First-principles data

C10H18O4 (P-1) by r²SCAN+rVV10 => hole effective mass at 2° from [110] 2.5 m0
CaCoP2O7 (P-1) by r²SCAN+U => mh at 10° to [100] 5.9 m0, hole effective mass at 14° from [01−1] 14 m0